Calculated properties

underdense amorphous InGaZnO4 of density 4.75 g/cm³, O atom (bonded to 2 In and 1 Ga; 3.50 Å from the defect) at an O vacancy (charge 0; the missing O was bonded to 3 In; nearest metals In at 1.9 Å, In at 2.0 Å, In at 3.0 Å, Zn at 3.3 Å and In at 3.6 Å) | LAK on r2SCAN geometries (remark: such values missed their lab check; a learned potential made the glass) | ¹⁷O quadrupole coupling C_Q (eQV_zz/h) 4.21 MHz